DFT results

DFT-r2SCAN run on GaAl5P5As (Cm), +1% biaxial strain in the (001) plane finished: static dielectric constant = 10.1
DFT-PBEsol run on calcium aluminum gallium arsenide (Ca₆Al₃GaAs₈) (P1) (remark: doubtful) finished: static dielectric constant = 20.0
DFT-r2SCAN run on ordered BaSe₀.₅Te₀.₅ (R3̄m), at the lattice parameters of Pb₂SeTe finished: static dielectric constant = 10.3
DFT-r2SCAN run on Ba2CaB2Se4O2 (P-1) finished: static dielectric constant = 10.2
DFT-PBEsol run on NaPbIrH6 (P3m1) finished: static dielectric constant = 24.9
DFT-PBEsol run on SrCaNCl (R3m) finished: static dielectric constant = 14.6
DFT-r2SCAN run on potassium calcium indium iodide (KCa₂InI₆) (R3) finished: static dielectric constant = 8.8
DFT-PBEsol run on Rb2K2BeAsP (R3m), -2% uniaxial strain along [11-20] (remark: doubtful) finished: static dielectric constant = 8.4
DFT-r2SCAN run on RbBrF₂ (R3̄m), (0001) plane strained biaxially by -2.25% finished: static dielectric constant = 5.0
DFT-PBEsol run on BaSrMgMoO₆ (F4̄3m), under 20 GPa finished: static dielectric constant = 20.2
DFT-r2SCAN run on AlGa₂PAs₂ (I4̄m2) finished: static dielectric constant = 11.6
DFT-PBEsol run on Be₃Zn₃S₅Se (P3m1), (0001) plane strained biaxially by +2% finished: static dielectric constant = 8.7